DFT (r2SCAN) predicts that a N3≡Ga• dangling bond near the SiO<sub>2</sub>/GaN polar-face interfaces (0.7 Å into the GaN from interface 1, the Ga face, (0001), of GaN against SiO2, total charge 0, reaction: among the atoms of Ga-H + H′2, a step that breaks Ga-O, Ga-H and H-H and forms Ga-H and H-H) (remark: one path at one site in one model; a more direct path may be much lower; the products have a lower arrangement; not checked against measurements) has a reverse barrier of 0.24 eV.